| Formula | Symmetry | System | Method | Remark | Isotropic HFCC for lanthanum-139 [MHz] | Axial component T of the ¹³⁹La A-tensor (A∥ = a_iso + 2T) [MHz] |
|---|---|---|---|---|---|---|
| hexagonal La2O3 | P-3m1 | Al on La's site next to a vacancy of O, charge -2, spin 1, on the O site with 4 La at a mean 2.39 Å, about C1 symmetry, nucleus: La with 6 O at 2.38 to 2.84 Å, with the most spin | PBEsol on HSE06 geometries | hardly checked against measurements for such a metal; the ground state is unsure; probably depends on the cell's size; the orbital term is left out, and may be large; the isotropic part lacks core polarization | 38.5 | 6.63 |